Computed values

compound  symmetry  functional  result
orthopyroxene MnGeO3  -  r2SCAN+U  theoretical VBM–CBM gap 1.75 eV
WRu2Ir (101)  Pmm2, No. 25  DFT (r2SCAN)  γ_surf 3.14 J m-2
Sn(SO4)F2  P21/c, No. 14  r2SCAN+rVV10  cell volume per atom 13.5 Å3/atom
Cs2K5SbTe2  I4/mmm  HSE06+D3  net magnetization 0.00 Bohr magnetons per atom